First-principles data

| formula | case | theory | remark | ¹⁷O QCC (C_Q) [MHz] | quadrupole asymmetry parameter η |
|---|---|---|---|---|---|
| amorphous InGaZnO<sub>4</sub> | O atom (neighbours Ga at 1.85 Å (which has 5 O), In at 2.08 Å (4 O), In at 2.10 Å (6 O); 3.79 Å from the defect) at an O vacancy (charge 0; the missing O was bonded to 3 In and 1 Ga; nearest metals In at 1.9 Å, In at 2.0 Å, In at 2.5 Å, Ga at 2.5 Å and Ga at 2.9 Å) | r²SCAN | such values missed their lab check; a learned potential made the glass; the sign means little, as η is near 1 | 3.11 | 0.87 |